Task: estimate the r²SCAN result for MnPtAs [P4/nmm].
Answer: largest atomic moment 4.02 μB, magnetisation 0.96 T, size of the spin polarisation at Fermi level 39 % and lead of parallel spins over the best other order 46 meV per magnetic atom

Task: estimate the r2SCAN+U+rVV10 result for CrTi3O6 [Ia-3].
Answer: largest atomic moment 2.53 μB, magnetisation 0.65 T and lead of parallel spins over the best other order 8.6 meV per magnetic atom